DFT results

| Crystal | Space group | System | Theory | Remark | Result |
|---|---|---|---|---|---|
| ZrNbCAs | P$\bar{3}$m1 | neutral As$_\text{C}$ (next to 6 Zr), cell size N$_{atoms}$ = 32 | r²SCAN | - | D(E) averaged from about 0.4 eV below to about 0.4 eV above E$_F$ 0.249 states/eV per atom |
| TiTaAlN | P$\bar{6}$m2 | - | r²SCAN | - | D(E) averaged from about 0.4 eV below to about 0.4 eV above E$_F$ 0.415 states/eV per atom |
| Zr$_3$SnN | Cmcm | - | r²SCAN-L | - | D(E) averaged from about 0.4 eV below to about 0.4 eV above E$_F$ 0.504 states/eV per atom |
| HfZrN2 | P-6m2 | Ta substituting for Zr, 1 in 9 | HSE06 | - | D(E) averaged from about 0.4 eV below to about 0.4 eV above E$_F$ 0.201 states/eV per atom |
| Ti7Al | Fm-3m | neutral Ti vacancy (next to 12 Ti), 32-atom cell | r²SCAN | - | D(E) averaged from about 0.4 eV below to about 0.4 eV above E$_F$ 1.330 states/eV per atom |
| pyrite-type ruthenia | - | - | HISS | - | D(E) averaged from about 0.4 eV below to about 0.4 eV above E$_F$ 0.258 states/eV per atom |
| La$_3$In$_5$ | Cmcm | - | HSE06 | - | D(E) averaged from about 0.4 eV below to about 0.4 eV above E$_F$ 0.567 states/eV per atom |
| Ca$_2$Ag$_3$AlSn$_4$ | P$\bar{4}$m2 | neutral Vac$_\text{Ca}$, cell size N$_{atoms}$ = 30 | r²SCAN | - | D(E) averaged from about 0.4 eV below to about 0.4 eV above E$_F$ 0.269 states/eV per atom |
| WHfTe$_3$S | Cm | - | BEEF-vdW | - | D(E) averaged from about 0.4 eV below to about 0.4 eV above E$_F$ 0.627 states/eV per atom |
| Ru$_2$CuCo$_2$ | Cm | - | GAM | - | D(E) averaged from about 0.4 eV below to about 0.4 eV above E$_F$ 1.223 states/eV per atom; spin polarization ratio near the Fermi energy -17.18 %; largest atomic spin magnetic moment 1.819 μB |
| IrAg$_2$CuAl$_4$ | P3m1 | - | HSE03 | - | D(E) averaged from about 0.4 eV below to about 0.4 eV above E$_F$ 0.221 states/eV per atom |
| TaWN2 | Cmc21 | - | r²SCAN+rVV10+SOC | - | D(E) averaged from about 0.4 eV below to about 0.4 eV above E$_F$ 0.385 states/eV per atom |
| Ta$_3$MoS$_6$Se$_2$ | Imm2 | - | LDA | - | D(E) averaged from about 0.4 eV below to about 0.4 eV above E$_F$ 0.552 states/eV per atom |
| Mg$_3$Ga | Cmcm | - | PBEsol | - | D(E) averaged from about 0.4 eV below to about 0.4 eV above E$_F$ 0.329 states/eV per atom |
| Be2Ru | P63/mmc | neutral Be vacancy (site 1 of 2), 36-atom cell | LDA | - | D(E) averaged from about 0.4 eV below to about 0.4 eV above E$_F$ 0.660 states/eV per atom |
| CrMnPd$_6$ | P4/mmm | Co$_\text{Cr}$, site fraction 1/4 | N12 | - | D(E) averaged from about 0.4 eV below to about 0.4 eV above E$_F$ 1.221 states/eV per atom; spin polarization ratio near the Fermi energy 15.76 %; net spin magnetization integrated over the cell 29.72 μB; largest atomic spin magnetic moment 3.823 μB |
| Mg$_5$Sc$_6$Al | Cmmm | Sn$_\text{Mg}$ (next to 6 Mg and 8 Sc), site fraction 1/15 | HISS | - | D(E) averaged from about 0.4 eV below to about 0.4 eV above E$_F$ 0.621 states/eV per atom |
| TaWCr$_2$ | Fm$\bar{3}$m | - | BEEF-vdW | - | D(E) averaged from about 0.4 eV below to about 0.4 eV above E$_F$ 0.649 states/eV per atom |
| Sc$_2$Co$_3$Pt | P6$_3$/mmc | neutral Sc$_\text{Co}$, cell size N$_{atoms}$ = 36 | r²SCAN | - | D(E) averaged from about 0.4 eV below to about 0.4 eV above E$_F$ 0.693 states/eV per atom; spin polarization ratio near the Fermi energy -28.21 %; net spin magnetization integrated over the cell 17.25 μB; largest atomic spin magnetic moment 1.489 μB |
| Ni$_2$InBi | P$\bar{6}$m2 | neutral In$_\text{Bi}$ (site 1 of 2), cell size N$_{atoms}$ = 36 | r²SCAN | - | D(E) averaged from about 0.4 eV below to about 0.4 eV above E$_F$ 0.617 states/eV per atom |
| Ta5Nb3C2N2 | P3m1 | neutral Ta vacancy (site 3 of 5), 48-atom cell | PBEsol | - | D(E) averaged from about 0.4 eV below to about 0.4 eV above E$_F$ 0.408 states/eV per atom |
| IrRu$_8$ | C2/m | - | WC | - | D(E) averaged from about 0.4 eV below to about 0.4 eV above E$_F$ 1.029 states/eV per atom |
| Pd3TlH | Pm-3m | - | PBEsol | doubtful: the average over energy may be far from the value at the Fermi level itself, and can even change the other way | D(E) averaged from about 0.4 eV below to about 0.4 eV above E$_F$ 0.162 states/eV per atom |
| ZrFeP | Pnma | - | WC | - | D(E) averaged from about 0.4 eV below to about 0.4 eV above E$_F$ 0.736 states/eV per atom |